Calculated properties

Zr6N (P-31m)
functional: DFT-r2SCAN
resistivity at 300 K of a square wire 8 nm wide in r2SCAN, with any correction for spin-orbit coupling: 100.5 μΩ cm
Drude lifetime of the electrons at 300 K in r2SCAN, with any correction for spin-orbit coupling: 8.9 fs
phonon-limited resistivity at 77 K by Ziman's formula in r2SCAN, with any correction for spin-orbit coupling: 13.97 μΩ cm
plasma energy in r2SCAN, with any correction for spin-orbit coupling: 2.47 eV
rise of the phonon-limited resistivity with temperature at 300 K in r2SCAN, with any correction for spin-orbit coupling: 0.364 % per K
ratio of the highest to the lowest resistivity by direction in r2SCAN, with any correction for spin-orbit coupling: 1.24

intermetallic LiAgGa (P-6m2), spin-orbit: if heavy
functional: DFT-r2SCAN
resistivity at 300 K of a square wire 8 nm wide in r2SCAN, with any correction for spin-orbit coupling: 27.8 μΩ cm

Nb₂B₃ (niobium boride) (Cmcm)
functional: DFT-r2SCAN
resistivity at 300 K of a square wire 8 nm wide in r2SCAN, with any correction for spin-orbit coupling: 18.4 μΩ cm
Drude lifetime of the electrons at 300 K in r2SCAN, with any correction for spin-orbit coupling: 12.9 fs
phonon-limited resistivity at 77 K by Ziman's formula in r2SCAN, with any correction for spin-orbit coupling: 0.82 μΩ cm
plasma energy in r2SCAN, with any correction for spin-orbit coupling: 5.67 eV
rise of the phonon-limited resistivity with temperature at 300 K: 0.458 % per K
ratio of the highest to the lowest resistivity by direction in r2SCAN, with any correction for spin-orbit coupling: 1.85

Ti2V2Ni (I4/mmm)
functional: DFT-r2SCAN
resistivity at 300 K of a square wire 8 nm wide in r2SCAN, with any correction for spin-orbit coupling: 39.8 μΩ cm
Drude lifetime of the electrons at 300 K in r2SCAN, with any correction for spin-orbit coupling: 6.4 fs
phonon-limited resistivity at 77 K by Ziman's formula in r2SCAN, with any correction for spin-orbit coupling: 4.52 μΩ cm
plasma energy in r2SCAN, with any correction for spin-orbit coupling: 4.48 eV
rise of the phonon-limited resistivity with temperature at 300 K in r2SCAN, with any correction for spin-orbit coupling: 0.378 % per K
ratio of the highest to the lowest resistivity by direction: 1.62

Tc2N (P63/mmc)
functional: DFT-r2SCAN
resistivity at 300 K of a square wire 8 nm wide in r2SCAN, with any correction for spin-orbit coupling: 28.6 μΩ cm
Drude lifetime of the electrons at 300 K in r2SCAN, with any correction for spin-orbit coupling: 6.8 fs
phonon-limited resistivity at 77 K by Ziman's formula in r2SCAN, with any correction for spin-orbit coupling: 2.15 μΩ cm
plasma energy in r2SCAN, with any correction for spin-orbit coupling: 5.35 eV
rise of the phonon-limited resistivity with temperature at 300 K in r2SCAN, with any correction for spin-orbit coupling: 0.422 % per K
ratio of the highest to the lowest resistivity by direction in r2SCAN, with any correction for spin-orbit coupling: 1.14

Zr₂AlN MAX phase
functional: DFT-r2SCAN
resistivity at 300 K of a square wire 8 nm wide in r2SCAN, with any correction for spin-orbit coupling: 37.7 μΩ cm
Drude lifetime of the electrons at 300 K in r2SCAN, with any correction for spin-orbit coupling: 11.9 fs
phonon-limited resistivity at 77 K by Ziman's formula: 2.69 μΩ cm
plasma energy in r2SCAN, with any correction for spin-orbit coupling: 4.08 eV
rise of the phonon-limited resistivity with temperature at 300 K in r2SCAN, with any correction for spin-orbit coupling: 0.401 % per K
ratio of the highest to the lowest resistivity by direction in r2SCAN, with any correction for spin-orbit coupling: 1.34

Zr2O (P-3m1)
functional: DFT-r2SCAN
resistivity at 300 K of a square wire 8 nm wide in r2SCAN, with any correction for spin-orbit coupling: 23.5 μΩ cm
Drude lifetime of the electrons at 300 K in r2SCAN, with any correction for spin-orbit coupling: 11.3 fs
phonon-limited resistivity at 77 K by Ziman's formula in r2SCAN, with any correction for spin-orbit coupling: 2.58 μΩ cm
plasma energy in r2SCAN, with any correction for spin-orbit coupling: 4.25 eV
rise of the phonon-limited resistivity with temperature at 300 K in r2SCAN, with any correction for spin-orbit coupling: 0.392 % per K
ratio of the highest to the lowest resistivity by direction in r2SCAN, with any correction for spin-orbit coupling: 2.57

Zr₅In₂C₃ (zirconium indium carbide) (R-3m)
functional: DFT-r2SCAN
resistivity at 300 K of a square wire 8 nm wide in r2SCAN, with any correction for spin-orbit coupling: 24.5 μΩ cm
Drude lifetime of the electrons at 300 K in r2SCAN, with any correction for spin-orbit coupling: 20.6 fs
phonon-limited resistivity at 77 K by Ziman's formula in r2SCAN, with any correction for spin-orbit coupling: 2.51 μΩ cm
plasma energy in r2SCAN, with any correction for spin-orbit coupling: 3.55 eV
rise of the phonon-limited resistivity with temperature at 300 K in r2SCAN, with any correction for spin-orbit coupling: 0.400 % per K
ratio of the highest to the lowest resistivity by direction: 8.62

Ti₂VC₃ (titanium vanadium carbide) (P-3m1), spin-orbit: if heavy
functional: DFT-r2SCAN
resistivity at 300 K of a square wire 8 nm wide in r2SCAN, with any correction for spin-orbit coupling: 46.6 μΩ cm

Y2Zr2N3 (C2/m)
functional: DFT-r2SCAN
resistivity at 300 K of a square wire 8 nm wide in r2SCAN, with any correction for spin-orbit coupling: 68.4 μΩ cm
Drude lifetime of the electrons at 300 K in r2SCAN, with any correction for spin-orbit coupling: 12.5 fs
phonon-limited resistivity at 77 K by Ziman's formula in r2SCAN, with any correction for spin-orbit coupling: 4.55 μΩ cm
plasma energy in r2SCAN, with any correction for spin-orbit coupling: 2.72 eV
rise of the phonon-limited resistivity with temperature at 300 K in r2SCAN, with any correction for spin-orbit coupling: 0.427 % per K
ratio of the highest to the lowest resistivity by direction in r2SCAN, with any correction for spin-orbit coupling: 1.54

Sc4ZrN5 (I4/m), spin-orbit: if heavy
functional: DFT-r2SCAN
resistivity at 300 K of a square wire 8 nm wide in r2SCAN, with any correction for spin-orbit coupling: 28.4 μΩ cm

Sc6SeS5 (C2/m)
functional: DFT-r2SCAN
resistivity at 300 K of a square wire 8 nm wide in r2SCAN, with any correction for spin-orbit coupling: 51.2 μΩ cm
Drude lifetime of the electrons at 300 K in r2SCAN, with any correction for spin-orbit coupling: 5.8 fs
phonon-limited resistivity at 77 K by Ziman's formula in r2SCAN, with any correction for spin-orbit coupling: 6.98 μΩ cm
plasma energy in r2SCAN, with any correction for spin-orbit coupling: 4.31 eV
rise of the phonon-limited resistivity with temperature at 300 K: 0.364 % per K
ratio of the highest to the lowest resistivity by direction in r2SCAN, with any correction for spin-orbit coupling: 1.63

intermetallic ZnAl₂ (P-3m1)
functional: DFT-r2SCAN
resistivity at 300 K of a square wire 8 nm wide in r2SCAN, with any correction for spin-orbit coupling: 8.6 μΩ cm
Drude lifetime of the electrons at 300 K in r2SCAN, with any correction for spin-orbit coupling: 10.4 fs
phonon-limited resistivity at 77 K by Ziman's formula in r2SCAN, with any correction for spin-orbit coupling: 0.50 μΩ cm
plasma energy in r2SCAN, with any correction for spin-orbit coupling: 11.23 eV
rise of the phonon-limited resistivity with temperature at 300 K in r2SCAN, with any correction for spin-orbit coupling: 0.379 % per K
ratio of the highest to the lowest resistivity by direction: 1.14

intermetallic Sc₃PdCu₈ (P3m1)
functional: DFT-r2SCAN
resistivity at 300 K of a square wire 8 nm wide in r2SCAN, with any correction for spin-orbit coupling: 47.8 μΩ cm
Drude lifetime of the electrons at 300 K in r2SCAN, with any correction for spin-orbit coupling: 12.5 fs
phonon-limited resistivity at 77 K by Ziman's formula in r2SCAN, with any correction for spin-orbit coupling: 6.03 μΩ cm
plasma energy in r2SCAN, with any correction for spin-orbit coupling: 3.13 eV
rise of the phonon-limited resistivity with temperature at 300 K: 0.364 % per K
ratio of the highest to the lowest resistivity by direction in r2SCAN, with any correction for spin-orbit coupling: 1.57

ScGe₂ (scandium germanide) (Cmcm)
functional: DFT-r2SCAN
resistivity at 300 K of a square wire 8 nm wide in r2SCAN, with any correction for spin-orbit coupling: 24.4 μΩ cm
Drude lifetime of the electrons at 300 K in r2SCAN, with any correction for spin-orbit coupling: 8.1 fs
phonon-limited resistivity at 77 K by Ziman's formula in r2SCAN, with any correction for spin-orbit coupling: 2.95 μΩ cm
plasma energy in r2SCAN, with any correction for spin-orbit coupling: 5.58 eV
rise of the phonon-limited resistivity with temperature at 300 K in r2SCAN, with any correction for spin-orbit coupling: 0.363 % per K
ratio of the highest to the lowest resistivity by direction in r2SCAN, with any correction for spin-orbit coupling: 2.43

B2 NiAl
functional: DFT-r2SCAN
resistivity at 300 K of a square wire 8 nm wide in r2SCAN, with any correction for spin-orbit coupling: 15.1 μΩ cm
Drude lifetime of the electrons at 300 K in r2SCAN, with any correction for spin-orbit coupling: 16.8 fs
phonon-limited resistivity at 77 K by Ziman's formula in r2SCAN, with any correction for spin-orbit coupling: 0.76 μΩ cm
plasma energy in r2SCAN, with any correction for spin-orbit coupling: 7.30 eV
rise of the phonon-limited resistivity with temperature at 300 K in r2SCAN, with any correction for spin-orbit coupling: 0.373 % per K
ratio of the highest to the lowest resistivity by direction in r2SCAN, with any correction for spin-orbit coupling: 1.00

MgTi₃N₄ (magnesium titanium nitride) (Pm-3m), spin-orbit: if heavy
functional: DFT-r2SCAN
resistivity at 300 K of a square wire 8 nm wide in r2SCAN, with any correction for spin-orbit coupling: 27.7 μΩ cm

RhBe2 (Fddd)
functional: DFT-r2SCAN
resistivity at 300 K of a square wire 8 nm wide in r2SCAN, with any correction for spin-orbit coupling: 20.7 μΩ cm
Drude lifetime of the electrons at 300 K in r2SCAN, with any correction for spin-orbit coupling: 8.4 fs
phonon-limited resistivity at 77 K by Ziman's formula in r2SCAN, with any correction for spin-orbit coupling: 1.87 μΩ cm
plasma energy in r2SCAN, with any correction for spin-orbit coupling: 5.64 eV
rise of the phonon-limited resistivity with temperature at 300 K in r2SCAN, with any correction for spin-orbit coupling: 0.424 % per K
ratio of the highest to the lowest resistivity by direction in r2SCAN, with any correction for spin-orbit coupling: 1.83

intermetallic Na₂CdIn (Pmma), spin-orbit: if heavy
functional: DFT-r2SCAN
resistivity at 300 K of a square wire 8 nm wide in r2SCAN, with any correction for spin-orbit coupling: 39.1 μΩ cm

InZr₄N₃ (indium zirconium nitride) (P6₃/mmc)
functional: DFT-r2SCAN
resistivity at 300 K of a square wire 8 nm wide in r2SCAN, with any correction for spin-orbit coupling: 89.1 μΩ cm
Drude lifetime of the electrons at 300 K in r2SCAN, with any correction for spin-orbit coupling: 13.0 fs
phonon-limited resistivity at 77 K by Ziman's formula in r2SCAN, with any correction for spin-orbit coupling: 5.94 μΩ cm
plasma energy in r2SCAN, with any correction for spin-orbit coupling: 2.47 eV
rise of the phonon-limited resistivity with temperature at 300 K: 0.429 % per K
ratio of the highest to the lowest resistivity by direction in r2SCAN, with any correction for spin-orbit coupling: 1.04

Ti5ON4 (Immm)
functional: DFT-r2SCAN
resistivity at 300 K of a square wire 8 nm wide in r2SCAN, with any correction for spin-orbit coupling: 31.1 μΩ cm
Drude lifetime of the electrons at 300 K in r2SCAN, with any correction for spin-orbit coupling: 3.1 fs
phonon-limited resistivity at 77 K by Ziman's formula: 3.22 μΩ cm
plasma energy in r2SCAN, with any correction for spin-orbit coupling: 7.24 eV
rise of the phonon-limited resistivity with temperature at 300 K in r2SCAN, with any correction for spin-orbit coupling: 0.401 % per K
ratio of the highest to the lowest resistivity by direction in r2SCAN, with any correction for spin-orbit coupling: 1.22

intermetallic La₃CoZn (C2/m)
functional: DFT-r2SCAN
resistivity at 300 K of a square wire 8 nm wide in r2SCAN, with any correction for spin-orbit coupling: 185.1 μΩ cm
Drude lifetime of the electrons at 300 K in r2SCAN, with any correction for spin-orbit coupling: 6.0 fs
phonon-limited resistivity at 77 K by Ziman's formula in r2SCAN, with any correction for spin-orbit coupling: 39.76 μΩ cm
plasma energy in r2SCAN, with any correction for spin-orbit coupling: 2.14 eV
rise of the phonon-limited resistivity with temperature at 300 K in r2SCAN, with any correction for spin-orbit coupling: 0.340 % per K
ratio of the highest to the lowest resistivity by direction in r2SCAN, with any correction for spin-orbit coupling: 1.63

LaRh₂Si₂ (lanthanum rhodium silicide) (I4/mmm)
functional: DFT-r2SCAN
resistivity at 300 K of a square wire 8 nm wide in r2SCAN, with any correction for spin-orbit coupling: 23.8 μΩ cm
Drude lifetime of the electrons at 300 K in r2SCAN, with any correction for spin-orbit coupling: 12.1 fs
phonon-limited resistivity at 77 K by Ziman's formula in r2SCAN, with any correction for spin-orbit coupling: 3.23 μΩ cm
plasma energy in r2SCAN, with any correction for spin-orbit coupling: 4.10 eV
rise of the phonon-limited resistivity with temperature at 300 K in r2SCAN, with any correction for spin-orbit coupling: 0.380 % per K
ratio of the highest to the lowest resistivity by direction in r2SCAN, with any correction for spin-orbit coupling: 2.14

Pd₅InSe₂ (palladium indium selenide) (I4/mmm)
functional: DFT-r2SCAN
resistivity at 300 K of a square wire 8 nm wide in r2SCAN, with any correction for spin-orbit coupling: 54.0 μΩ cm
Drude lifetime of the electrons at 300 K: 11.2 fs
phonon-limited resistivity at 77 K by Ziman's formula in r2SCAN, with any correction for spin-orbit coupling: 10.59 μΩ cm
plasma energy in r2SCAN: 2.78 eV
rise of the phonon-limited resistivity with temperature at 300 K in r2SCAN, with any correction for spin-orbit coupling: 0.351 % per K
ratio of the highest to the lowest resistivity by direction in r2SCAN, with any correction for spin-orbit coupling: 4.99

YScS₂ (yttrium scandium sulfide) (R-3m)
functional: DFT-r2SCAN
resistivity at 300 K of a square wire 8 nm wide in r2SCAN, with any correction for spin-orbit coupling: 42.6 μΩ cm
Drude lifetime of the electrons at 300 K in r2SCAN, with any correction for spin-orbit coupling: 4.0 fs
phonon-limited resistivity at 77 K by Ziman's formula in r2SCAN, with any correction for spin-orbit coupling: 5.26 μΩ cm
plasma energy in r2SCAN, with any correction for spin-orbit coupling: 6.28 eV
rise of the phonon-limited resistivity with temperature at 300 K: 0.358 % per K
ratio of the highest to the lowest resistivity by direction in r2SCAN, with any correction for spin-orbit coupling: 1.06

Sc₃As₂S (Immm)
functional: DFT-r2SCAN
resistivity at 300 K of a square wire 8 nm wide in r2SCAN, with any correction for spin-orbit coupling: 30.1 μΩ cm
Drude lifetime of the electrons at 300 K in r2SCAN, with any correction for spin-orbit coupling: 16.2 fs
phonon-limited resistivity at 77 K by Ziman's formula in r2SCAN, with any correction for spin-orbit coupling: 1.63 μΩ cm
plasma energy in r2SCAN, with any correction for spin-orbit coupling: 4.25 eV
rise of the phonon-limited resistivity with temperature at 300 K in r2SCAN, with any correction for spin-orbit coupling: 0.389 % per K
ratio of the highest to the lowest resistivity by direction in r2SCAN, with any correction for spin-orbit coupling: 1.05

Zr₆ON₂ (P-31m), spin-orbit: if heavy
functional: DFT-r2SCAN
resistivity at 300 K of a square wire 8 nm wide in r2SCAN, with any correction for spin-orbit coupling: 142.6 μΩ cm

Sc5SiSe5 (C2/m)
functional: DFT-r2SCAN
resistivity at 300 K of a square wire 8 nm wide in r2SCAN, with any correction for spin-orbit coupling: 44.4 μΩ cm
Drude lifetime of the electrons at 300 K in r2SCAN, with any correction for spin-orbit coupling: 21.9 fs
phonon-limited resistivity at 77 K by Ziman's formula in r2SCAN, with any correction for spin-orbit coupling: 3.17 μΩ cm
plasma energy in r2SCAN, with any correction for spin-orbit coupling: 2.83 eV
rise of the phonon-limited resistivity with temperature at 300 K in r2SCAN, with any correction for spin-orbit coupling: 0.386 % per K
ratio of the highest to the lowest resistivity by direction in r2SCAN, with any correction for spin-orbit coupling: 1.32

intermetallic Ba₂CuZn (P6₃/mmc)
functional: DFT-r2SCAN
resistivity at 300 K of a square wire 8 nm wide in r2SCAN, with any correction for spin-orbit coupling: 60.1 μΩ cm
Drude lifetime of the electrons at 300 K in r2SCAN, with any correction for spin-orbit coupling: 8.6 fs
phonon-limited resistivity at 77 K by Ziman's formula in r2SCAN, with any correction for spin-orbit coupling: 10.53 μΩ cm
plasma energy in r2SCAN: 3.48 eV
rise of the phonon-limited resistivity with temperature at 300 K in r2SCAN, with any correction for spin-orbit coupling: 0.340 % per K
ratio of the highest to the lowest resistivity by direction in r2SCAN, with any correction for spin-orbit coupling: 1.22

Ti3Ga3C (Fd-3m)
functional: DFT-r2SCAN
resistivity at 300 K of a square wire 8 nm wide in r2SCAN, with any correction for spin-orbit coupling: 154.5 μΩ cm
Drude lifetime of the electrons at 300 K in r2SCAN, with any correction for spin-orbit coupling: 8.9 fs
phonon-limited resistivity at 77 K by Ziman's formula: 14.69 μΩ cm
plasma energy in r2SCAN, with any correction for spin-orbit coupling: 2.13 eV
rise of the phonon-limited resistivity with temperature at 300 K in r2SCAN, with any correction for spin-orbit coupling: 0.387 % per K
ratio of the highest to the lowest resistivity by direction in r2SCAN, with any correction for spin-orbit coupling: 1.00

intermetallic ScNiCu₂ (I4/mmm)
functional: DFT-r2SCAN
resistivity at 300 K of a square wire 8 nm wide in r2SCAN, with any correction for spin-orbit coupling: 18.8 μΩ cm
Drude lifetime of the electrons at 300 K in r2SCAN, with any correction for spin-orbit coupling: 19.2 fs
phonon-limited resistivity at 77 K by Ziman's formula in r2SCAN, with any correction for spin-orbit coupling: 1.84 μΩ cm
plasma energy in r2SCAN, with any correction for spin-orbit coupling: 4.74 eV
rise of the phonon-limited resistivity with temperature at 300 K: 0.362 % per K
ratio of the highest to the lowest resistivity by direction in r2SCAN, with any correction for spin-orbit coupling: 1.66

Sc3SiSe2 (C2/c)
functional: DFT-r2SCAN
resistivity at 300 K of a square wire 8 nm wide in r2SCAN, with any correction for spin-orbit coupling: 45.2 μΩ cm
Drude lifetime of the electrons at 300 K in r2SCAN, with any correction for spin-orbit coupling: 17.3 fs
phonon-limited resistivity at 77 K by Ziman's formula: 2.22 μΩ cm
plasma energy in r2SCAN, with any correction for spin-orbit coupling: 3.76 eV
rise of the phonon-limited resistivity with temperature at 300 K in r2SCAN, with any correction for spin-orbit coupling: 0.387 % per K
ratio of the highest to the lowest resistivity by direction in r2SCAN, with any correction for spin-orbit coupling: 1.24